| crystal | symmetry | case | experimental value | method | remark | surface energy [J/m2] |
|---|---|---|---|---|---|---|
| TiO2(B) | C2/m | (100) surface, 17.3 Å film | TiO2 (rutile, P42/mnm): mean surface energy 2.2 J/m² (calorimetry) | DFT (LDA) | - | 1.00 |
| Mo2N (molybdenum nitride) | R-3m | (10-11) face, 9.8 Å film | - | DFT (LDA) | - | 2.80 |
| Mg2ZnO3 | Immm | (001) surface, 9.1 Å film | - | DFT (PBE) | - | 1.97 |
| VTa2CN2 (010) | Amm2 | 13.6 Å film | - | DFT (PBE) | - | 3.25 |
| Al6P2As3Sb (010) | Cm | 6.1 Å film | - | PET-OMat-S+D3(BJ) (machine-learned potential) | - | 0.92 |
| InScO3 (indium scandium oxide) | R3c | (11-20) face, 5.5 Å film | - | DFT (LDA) | doubtful: it includes the strain energy of another functional's geometry | 1.60 |
| WMo2 intermetallic | Cmmm | (010) face, 6.7 Å film | - | PET-OMAD-S (machine-learned potential) | - | 3.32 |
| HgZnSTe (11-20) | R3m | 6.5 Å film | - | MACE-MPA-0 (machine-learned potential) | - | 0.19 |
| IrSbTe | Pca21 | (100) surface, 12.8 Å film | - | DFT (PBE) | doubtful: it includes the strain energy of another functional's geometry | 1.15 |
| TiNiSi2 (titanium nickel silicide) | Pmn21 | (100) face, 3.8 Å film | - | DFT (LDA) | doubtful: it includes the strain energy of another functional's geometry | 1.82 |
| CoPtNi intermetallic | P3m1 | (11-20) face, 5.3 Å film | - | DFT (PBE) | - | 1.98 |
| NiPt | P-6m2 | (11-20) surface, 6.7 Å film | - | PET-OMat-S (machine-learned potential) | - | 2.20 |